* a-SiO2 slab with 4.1 surface OH per nm², reaction Ru(acac)2(CO)2 → Ru(acac)2(CO)* + CO (Ru(acac)2(CO)2 = bis(acetylacetonato)dicarbonylruthenium) at a full inhibitor layer of bis(dimethylamino)dimethylsilane (bound by SiMe2(NMe2)2 + H* → SiC4H12N* + C2H7N; 2.1 per nm²), less one molecule per cell,, 1.45 nm² supercell: HSE06-D3(BJ)//r2SCAN+rVV10 (remark: not checked against measurements; one patch of a glass that a learned potential made; the reference layer relaxed to a lower form; the slab has a lower form) reaction energy (from the separated reactants to the adsorbed products) 0.54 eV, reaction energy (from the separated reactants to the separated products) 0.78 eV
* α-MoSi2, Fe dopant on a Mo site: RPBE (remark: not checked against measurements) lowest principal value of the elastic dipole (positive if it expands the crystal) -5.9 eV, middle principal value of the elastic dipole (positive if it expands the crystal) -3.8 eV, highest principal value of the elastic dipole (positive if it expands the crystal) -3.8 eV
* reaction in which HO2⁻ in water oxidizes the silicon–silicon bond of the Si model cluster SiH2(SiH3)-SiH3, reactants plus 3 explicit H2O, etchant conc. 1 M, multistep oxidative route: PBE0-D3(BJ)/SMD//B3LYP-D4 (remark: this method missed its lab check) Gibbs energy of the reactant complex relative to the separated reactants (25 °C) 29.9 kJ/mol, Gibbs energy of the first transition state relative to the separated reactants (Si-O forms, 25 °C) 30.7 kJ/mol, Gibbs energy of the intermediate relative to the separated reactants (with the bond whole, 25 °C) 22.3 kJ/mol, Gibbs energy of the second transition state relative to the separated reactants (Si-O forms, Si-Si breaks and O-O breaks, 25 °C) 42.9 kJ/mol, Gibbs energy of the product complex relative to the separated reactants (25 °C) -471.3 kJ/mol
* layer of SiO2 on top of Si3N4, Si atom (bonded to 3 O at 1.62 to 1.64 Å and 1 Si at 2.35 Å; 1.3 Å from the defect's centre; 4.7 Å into the amorphous SiO2 from the interface) at an O vacancy (charge 0; 4.0 Å into the amorphous SiO2 from the interface) in a stack: PBEsol ΔSCF on HSE06 geometries (remark: atoms' shifts narrowly missed their lab check; one small model of the interface; the frozen core made Si's shifts 12% too large in test molecules) core-level Si 2p binding-energy shift (relative to the same atom without the defect) -0.55 eV, initial-state part of the Si 2p shift (relative to the same atom without the defect) -0.11 eV, final-state (screening) part of the Si 2p shift (relative to the same atom without the defect) -0.44 eV
* single gas-phase pair of neutral Rb and La atoms, stationary La atom bombarded by Rb at the stated lab energy, classical treatment, repulsive wall only, lowest state found: scalar-relativistic r2SCAN (remark: not checked against measurements) nuclear stopping cross section (at 162 eV) 449 eV Å², nuclear stopping cross section (at 485 eV) 812 eV Å², nuclear stopping cross section (at 1615 eV) 1430 eV Å², nuclear stopping cross section (at 4846 eV) 2280 eV Å²
* bare Pt(111), one impact of a neutral 6.8 eV Xe atom, incident at 30° from the normal, on a line that passes 0.97 Å from Pt at the top and 1.60 Å from Pt at the top, slab at 0 K, depths below the host's highest atom, negative above it: r2SCAN molecular dynamics (remark: one trajectory, not a mean) kinetic energy of the slab (at 1.3 fs) 0.00 eV, kinetic energy of the slab (at 24 fs) 0.00 eV, kinetic energy of the slab (at 44.4 fs) 0.00 eV, kinetic energy of the slab (at 65.1 fs) 0.01 eV, kinetic energy of the slab (at 88.9 fs) 0.78 eV, kinetic energy of the slab (at 94 fs) 1.45 eV
* otherwise H-covered Ge(001)-2×1, reaction H2S(g) → SH* + H* (dissociative adsorption) at the two atoms of one dimer (bare Ge and bare Ge), 2.56 nm² cell: transition-state theory on r2SCAN+rVV10 (remark: this method missed its lab check on barriers) log10 of the rate constant of crossing the barrier in s⁻¹ (from the adsorbed state, 300 °C) 10.9, log10 of the rate constant of crossing the barrier in s⁻¹ (from the adsorbed state, 400 °C) 11.1, log10 of the rate constant of crossing the barrier in s⁻¹ (from the adsorbed state, 500 °C) 11.2
* HfCl⁺ + NH2⁻ channel in the electron-impact ion-pair dissociation of gas-phase HfCl(NH2): r2SCAN-D4//ωB97X-D3(BJ) (remark: not checked against measurements; the spin-orbit correction may lower a closed shell slightly too much) thermochemical threshold energy at 0 K 10.84 eV
* monoclinic HfO2, Ru interstitial, charge +2, spin 1, about Ci symmetry, nucleus: Hf with 7 O at 2.02 to 2.29 Å, 4.73 Å from the atom with the most spin, mean of 2 alike: PBEsol on HSE06 geometries (remark: the ground state is unsure) net spin on the atom (in its Voronoi cell) 0.008 electrons
* Si(100)-(2×1) with two H per dimer, one on each dimer atom, reaction pyridine → C5H5N* (in which the surface's Si-Si bond parts), 1.18 nm² supercell: r2SCAN+rVV10 (remark: not checked against measurements) reaction energy (from the separated reactants to the adsorbed products) -0.10 eV
* bare Ru(0001), F atom (in F5Mo; bonded to Mo, and to Ru of the surface; F-Mo 1.98 Å, F-surface Ru 2.17 Å; one of 2 alike) of the adsorbed product of the step MoF6 → MoF5* + F*, coverage 0.99 per nm²: r2SCAN ΔSCF on r2SCAN+rVV10 geometries (remark: its lab check passed, but had no case like this; the product may have lower forms) core-level F 1s binding energy (from the Fermi level, calibrated to one measured line) 684.08 eV
* hydroxylated (-111) surface of monoclinic ZrO2, with 4.5 bridging OH groups per nm², reaction O-H* + Ru(EtCp)2 → O-Ru(EtCp)* + EtCpH (Ru(EtCp)2 = bis(ethylcyclopentadienyl)ruthenium) at a full inhibitor layer of 3-hexyne (bound by hexyne + H* → C6H11*; 3.0 per nm²), 1.33 nm² supercell: r2SCAN+rVV10 (remark: not checked against measurements; from a constrained structure, not a true saddle) transition-state energy (relative to the separated reactants) 4.98 eV, activation barrier (from the adsorbed state) 5.66 eV, shift of the transition-state energy by the inhibitor (inhibited less uninhibited surface, each at its best site) 4.19 eV
* Br-doped 2H-MoSe2 (P63/mmc) with 1.56% of Se sites substituted (5.0×10²⁰ cm⁻³), non-SOC calculation, bulk layered phase, ordered array of charge-neutral dopants, undoped lattice constants from r2SCAN+rVV10: LAK on r2SCAN+rVV10 geometries (remark: the same calculation in HSE06 missed its lab check) optical effective mass along c (undoped host with as many electrons in rigid bands) 0.600 m_e, optical effective mass perpendicular to c (undoped host with as many electrons in rigid bands) 0.708 m_e
* second transition state in the aqueous cleavage of the Sn-O bond of Sn(CH3)(OH)2-OSn(OH)2CH3 (a cluster model of a tin-oxo resist) by NH3, 3 further explicit waters, etchant at 1 mol/L, a path on which the metal first binds the new group; at this point: 2 H transfers: B3LYP-D4/C-PCM Sn-O distance (bond to the leaving group) 2.158 Å, magnitude of the imaginary frequency 400 cm-1
* aqueous conversion of [Ge(C2H3O2)(C2H4O2)(OH)3] (trigonal bipyramidal, singlet, ligand bound by 2 carboxyl O, protonated at carboxyl O) to [Ge(C2H3O2)2(OH)2(H2O)2] (octahedral, singlet, ligand bound by 2 carboxyl O), balanced by liquid water; ligand, in any protonation state: acetate: r2SCAN-D4/SMD//B3LYP-D4 with no outer waters (remark: not checked against measurements) standard Gibbs energy change at 25 °C 21.3 kJ/mol
* Nb substitutional at the Zr site of freestanding single-layer 1T-ZrSe2: HSE06 (remark: such sites, shapes and spins missed their lab check) Bader charge of the Nb atom (charge -1) 1.57 e, net spin moment (charge -2) 3 μB, distance from the Nb atom to its nearest neighbour, Se (charge -2) 2.70 Å, Bader charge of the Nb atom (charge -2) 1.44 e
* adsorbate-free Co(0001), C atom (bonded to 3 H and S) of intact adsorbed MeSH, 1.19 nm⁻² coverage: PBEsol ΔSCF on r2SCAN+rVV10 geometries (remark: not checked against measurements; at best metastable, as a reacted form is lower) core-level C 1s binding-energy shift (relative to C bonded to 3 H and S in gaseous MeSH, after adding the adsorbate-free surface's work function) -1.53 eV
* Si2 Ti1 [Fddd, #70], interstitial C diffusion, a < b < c: r²SCAN (remark: not checked against measurements) migration barrier for diffusion along [100] (without zero-point energy) 1.02 eV, migration barrier for diffusion along [100] (with zero-point energy) 0.99 eV
* SiO2 on Si(001) under 1.5% biaxial tension, Si atom (bonded to 1 H at 1.68 Å and 4 Si at 2.35 to 2.51 Å; bonded to the added H; 7.8 Å into the Si from the interface) at interstitial H (charge -1; 8.8 Å into the Si from the interface) in a stack: r2SCAN ΔSCF on HSE06 geometries (remark: atoms' shifts narrowly missed their lab check; one small model of the interface; the frozen core made Si's shifts 12% too large in test molecules) core-level Si 2p binding-energy shift (relative to the mean line inside the Si without the defect) -0.48 eV
* 4H-SiC, complex formed by an As dopant on a Si site and an O dopant on a C site, most favourable atomic arrangement for each defect charge: r²SCAN (remark: the pair may not be bound; its two charges lie on unlike sites or axes; one charge would lose its carrier to a band; not checked against measurements) transition level above valence band (+3/+2) -0.32 eV, pressure coefficient of the transition level's height above the valence band (+3/+2) 7 meV/GPa, pressure coefficient of the transition level's depth below the conduction band (+3/+2) -5 meV/GPa
* low-density a-InGaZnO4 (ρ = 5.24 g/cm³), Zn atom (neighbours O at 1.94, 1.95, 1.98 and 2.17 Å; nearest metal In at 3.10 Å; 2.6 Å from the defect) at interstitial H (charge +1; as a hydroxyl; nearest metals Ga at 2.5 Å, Ga at 2.6 Å, Zn at 2.6 Å, In at 2.7 Å and Ga at 2.9 Å): LAK ΔSCF on r2SCAN geometries (remark: not checked against measurements; a learned potential made the glass; without the cell's charged background, about 0.2 eV higher per unit of positive charge) core-level Zn 2p binding-energy shift (relative to its element's mean in the defect-free film) 0.42 eV
* Al2 Cu1 [I4/mcm, #140], interstitial F diffusion: r²SCAN (remark: not checked against measurements) migration barrier for diffusion in three dimensions (without zero-point energy) 1.40 eV, migration barrier for diffusion in three dimensions (with zero-point energy) 1.38 eV
* non-crystalline Al2O3 carrying 7.2 fluorine atoms per nm² of surface, surface Al atom (bonded to 4 O, and to F of the adsorbate; 3.0 Å below the adsorbate-free surface's top heavy atom) beside reacted HF (split into F (on Al) and H (on O)), 0.90 nm⁻² coverage: r2SCAN on r2SCAN+rVV10 geometries (remark: one small patch, and a learned potential made the glass; the surface is metastable, as it has a lower form; other products may be lower) Bader charge of Al (ground state) 2.50 e, Bader charge of Al (with the core hole, counting its charge) 2.96 e
* the aqueous conversion of [Cu(HO2)3(H2O)]⁻ (square planar, doublet, ligand bound by 3 O, protonated at O ×3) to [Cu(HO2)3]⁻ (T-shaped, doublet, ligand bound by 3 O, protonated at O ×3), balanced by liquid water; ligand, in any protonation state: peroxide: LC-ωPBE-D3(BJ)/SMD//B3LYP-D4 with no outer waters (remark: not checked against measurements) standard Gibbs energy change at 25 °C 11.7 kJ/mol
* reaction Ru(acac)3(g) + 15 SiHCl3(g) → RuSi(s) + 15/2 SiCl4(g) + 13/2 SiCl2(g) + 15/2 C2H2(g) + 7/2 H2(g) + 2 HCl(g) + 6 H2O(g), acac: acetylacetonate: ωB97M-V with measured sublimation enthalpies and rev-vdW-DF2's formation energy of the solid (remark: this method missed its lab check) reaction enthalpy at 298 K 24.66 eV
* amorphous Ga-Zn oxide (Ga:Zn = 5:1), O atom (bonded to 2 Ga and 1 Zn; 3.02 Å from the defect) at an O vacancy (charge 0; the missing O was bonded to 3 Ga; nearest metals Ga at 1.5 Å, Ga at 1.6 Å, Ga at 2.2 Å, Ga at 3.4 Å and Ga at 3.7 Å): r²SCAN (remark: such values missed their lab check; a learned potential made the glass) quadrupole coupling C_Q of ¹⁷O 4.39 MHz, field-gradient asymmetry η 0.38
* cubic Sc2O3 [Ia-3], C on O's site next to a vacancy of O, in the lowest form on its migration path: GGA-PBEsol (remark: a rival form or path lies close; not checked against measurements) lowest principal value of the elastic dipole (positive if it expands the crystal) (charge 0) -9.7 eV, middle principal value of the elastic dipole (positive if it expands the crystal) (charge 0) 1.4 eV, highest principal value of the elastic dipole (positive if it expands the crystal) (charge 0) 5.7 eV
* reaction ZrCl4* + SiH3* → ZrCl3* + SiH3Cl* on Si-terminated ZrSi2(021) (axes c < a < b): optB88-vdW//rev-vdW-DF2 (remark: the same calculation in rev-vdW-DF2 missed its lab check; the saddle has no imaginary mode on a rigid slab) activation barrier from the separately adsorbed reactants 1.11 eV
* C [Fd-3m, #227], complex formed by substitutional As and a single vacancy, charge 0, spin 1/2, about C2h symmetry, nucleus: C with 4 C at 1.52 to 1.56 Å, 1.52 Å from the atom with the most spin, mean of 4 alike: PBEsol on HSE06 geometries isotropic ¹³C hyperfine coupling a -3.66 MHz, axial ¹³C hyperfine coupling b (A∥ = a + 2b) 1.82 MHz, net spin on the atom (in its Voronoi cell) 0.010 electrons
* amorphous oxide with a metal composition of In:Ga:Zn = 2:2:1, O atom (bonded to 2 In, 1 Ga and 1 Zn; 2.70 Å from the defect) at interstitial H (charge -1; as H on metal; nearest metals Ga at 1.7 Å, Zn at 1.7 Å, In at 3.0 Å, Ga at 3.0 Å and In at 3.2 Å): r²SCAN (remark: such values missed their lab check; a learned potential made the glass; usually not the lowest form at this charge; includes a lasting rearrangement of the glass; the sign means little, as η is near 1) quadrupole coupling C_Q of ¹⁷O 1.66 MHz, field-gradient asymmetry η 0.95
* amorphous oxide with a metal composition of In:Ga:Zn = 5:1:6, Zn atom (bonded to 4 O; 3.04 Å from the defect) at interstitial H (charge +1; as a hydroxyl; nearest metals In at 2.5 Å, In at 2.7 Å, In at 2.7 Å, Zn at 2.8 Å and Zn at 3.0 Å): LAK on r2SCAN geometries (remark: such values missed their lab check; a learned potential made the glass) quadrupole coupling C_Q of ⁶⁷Zn 32.9 MHz
* Co(CO)2(a) → Co(CO)(a) + CO(a), CoAl(110), Al/Co termination: rev-vdW-DF2 (remark: this method puts whole depositions too far uphill) reaction energy (each species adsorbed separately) 0.15 eV